When Au2CdI4 in P-42m is calculated with PBEsol, the elastic modulus C13 is 15.38 GPa, the elastic modulus C33 is 21.28 GPa, the elastic modulus C44 is 8.79 GPa, the isotropic Poisson ratio (VRH) is 0.344, the polycrystalline longitudinal sound velocity is 1.957 km s⁻¹ and the shear sound speed (polycrystalline) is 0.955 km s⁻¹. We ran PBEsol on NiPtTaZn in I-4m2 and found that its elastic modulus C13 is 191.4 GPa, its elastic modulus C33 is 304.8 GPa, its elastic modulus C44 is 77.07 GPa, its orientationally averaged unscreened plasma frequency is 3.658 eV, its unscreened plasma energy in the basal plane is 4.291 eV and its unscreened plasma frequency along c is 1.820 eV. When SrAuSb in P-6m2 is calculated with AM05, the elastic modulus C13 is 18.46 GPa, the elastic modulus C33 is 71.42 GPa, the elastic modulus C44 is 19.84 GPa, the isotropic Poisson ratio (VRH) is 0.282, the polycrystalline longitudinal sound velocity is 3.386 km s⁻¹ and the shear sound speed (polycrystalline) is 1.865 km s⁻¹. We ran AM05 on Br2IK in R-3m and found that its elastic modulus C13 is 6.12 GPa, its elastic modulus C33 is 14.65 GPa, its elastic modulus C44 is 6.09 GPa, its isotropic Poisson ratio (VRH) is 0.377, its polycrystalline longitudinal sound velocity is 2.016 km s⁻¹ and its shear sound speed (polycrystalline) is 0.895 km s⁻¹. We ran PBEsol on HfMnRhTi in P4mm and found that its elastic modulus C13 is 131.2 GPa, its elastic modulus C33 is 348.6 GPa, its elastic modulus C44 is 63.23 GPa, its isotropic Poisson ratio (VRH) is 0.322, its polycrystalline longitudinal sound velocity is 5.305 km s⁻¹ and its shear sound speed (polycrystalline) is 2.716 km s⁻¹. We ran PBEsol on AgGaNi2 in I4/mmm and found that its elastic modulus C13 is 157.1 GPa, its elastic modulus C33 is 205.6 GPa, its elastic modulus C44 is 73.79 GPa, its isotropic Poisson ratio (VRH) is 0.373, its polycrystalline longitudinal sound velocity is 4.942 km s⁻¹ and its shear sound speed (polycrystalline) is 2.224 km s⁻¹. We ran PBEsol on thallium indium disulfide in R3m and found that its elastic modulus C13 is 33.94 GPa, its elastic modulus C33 is 92.72 GPa, its elastic modulus C44 is 23.24 GPa, its isotropic Poisson ratio (VRH) is 0.300, its polycrystalline longitudinal sound velocity is 3.569 km s⁻¹ and its shear sound speed (polycrystalline) is 1.909 km s⁻¹. When GaMg2Sn in I4/mmm is calculated with HSE06, the elastic modulus C13 is 35.02 GPa, the elastic modulus C33 is 90.46 GPa, the elastic modulus C44 is 11.04 GPa, the isotropic Poisson ratio (VRH) is 0.376, the polycrystalline longitudinal sound velocity is 3.758 km s⁻¹ and the shear sound speed (polycrystalline) is 1.677 km s⁻¹. When CuPdSc2 in P4/mmm is calculated with optB88-vdW, the elastic modulus C13 is 82.67 GPa, the elastic modulus C33 is 142.0 GPa, the elastic modulus C44 is 45.69 GPa, the isotropic Poisson ratio (VRH) is 0.333, the polycrystalline longitudinal sound velocity is 5.012 km s⁻¹ and the shear sound speed (polycrystalline) is 2.507 km s⁻¹. When Ca2PtSe in R-3m is calculated with PBEsol, the elastic modulus C13 is 43.54 GPa, the elastic modulus C33 is 84.39 GPa, the elastic modulus C44 is 40.37 GPa, the isotropic Poisson ratio (VRH) is 0.287, the polycrystalline longitudinal sound velocity is 3.912 km s⁻¹ and the shear sound speed (polycrystalline) is 2.139 km s⁻¹. When KMg4Sb3 in P4/mmm is calculated with PBEsol, the elastic modulus C13 is 9.66 GPa, the elastic modulus C33 is 36.19 GPa, the elastic modulus C44 is 1.69 GPa and the isotropic Poisson ratio (VRH) is 0.344. We ran PBEsol on HgZn4Te5 in I-4m2 and found that its elastic modulus C13 is 39.45 GPa, its elastic modulus C33 is 67.01 GPa, its elastic modulus C44 is 28.99 GPa, its isotropic Poisson ratio (VRH) is 0.307, its polycrystalline longitudinal sound velocity is 3.508 km s⁻¹ and its shear sound speed (polycrystalline) is 1.852 km s⁻¹.